K2LiFeH6 in P4/mmm | PBEsol | density of states within about 0.2 eV of the Fermi level 0.539 states/eV per atom | spin polarisation near the Fermi level -81.17 % | largest spin moment on one atom 2.366 μB
Ti4Al2CN in P-3m1, -1.5% (0001) biaxial strain | PBEsol | density of states within about 0.2 eV of the Fermi level 0.426 states/eV per atom | energy relative to the unstrained cell 6.074 meV/atom | mean in-plane stress, positive in tension -5.119 GPa
ZrVS4 in P-6m2, +0.5% (0001) biaxial strain | PBE | density of states within about 0.2 eV of the Fermi level 0.335 states/eV per atom | spin polarisation near the Fermi level -51.76 % | largest spin moment on one atom 0.812 μB
HoOs2Sn2 in I4/mmm | PBEsol | density of states within about 0.2 eV of the Fermi level 1.486 states/eV per atom | spin polarisation near the Fermi level -46.43 % | largest spin moment on one atom 3.491 μB
divanadium pentoxide in I4/mmm, lattice fixed to that of Ta2O5 | PBEsol | density of states within about 0.2 eV of the Fermi level 0.396 states/eV per atom
Pb2ZrTaO6 in P4/mmm, at 4 GPa | optB88-vdW | density of states within about 0.2 eV of the Fermi level 0.434 states/eV per atom
Ta4VN5 in P-6m2, +1.6% biaxial strain in the (0001) plane, other dimensions held | WC | density of states within about 0.2 eV of the Fermi level 0.080 states/eV per atom
La2MnAlO6 in P4/mmm, at 5 GPa | PBE (remark: doubtful) | density of states within about 0.2 eV of the Fermi level 0.181 states/eV per atom | spin polarisation near the Fermi level -36.93 %
SrCaNb2O6 in P4/mmm | RPBE | density of states within about 0.2 eV of the Fermi level 0.241 states/eV per atom
AlB2-type scandium diboride in P6/mmm | RPBE | density of states within about 0.2 eV of the Fermi level 0.308 states/eV per atom | mean Fermi velocity 5.943 10⁵ m/s
indium metal in I4/mmm | PBE | density of states within about 0.2 eV of the Fermi level 0.454 states/eV per atom | mean Fermi velocity 14.52 10⁵ m/s | elastic constant C11 42.39 GPa | elastic constant C12 31.51 GPa | elastic constant C13 34.23 GPa | elastic constant C33 40.23 GPa; vs observed: C11 44.5 GPa (single crystal, 293 K), C12 39.5 GPa (single crystal, 293 K), C13 41.51 GPa (tetragonal, single crystal, 300 K, adiabatic), C33 44.4 GPa (single crystal, 293 K)
platinum in Fm-3m | rSCAN | density of states within about 0.2 eV of the Fermi level 1.769 states/eV per atom | mean Fermi velocity 4.187 10⁵ m/s
VSi4C5 in R3m | PBE | density of states within about 0.2 eV of the Fermi level 0.209 states/eV per atom | spin polarisation near the Fermi level -22.97 % | largest spin moment on one atom 0.498 μB
SnRuAs2 in R3m, at 0.5 GPa | PBEsol | density of states within about 0.2 eV of the Fermi level 0.594 states/eV per atom | mean Fermi velocity 4.768 10⁵ m/s
PtNi3GeSi3 in Pm, +3% [100] uniaxial strain | LDA | density of states within about 0.2 eV of the Fermi level 0.285 states/eV per atom | uniaxial stress, positive in tension 5.389 GPa
CoCu3 in P6_3/mmc | SCAN | density of states within about 0.2 eV of the Fermi level 0.973 states/eV per atom | spin polarisation near the Fermi level -68.24 % | largest spin moment on one atom 1.808 μB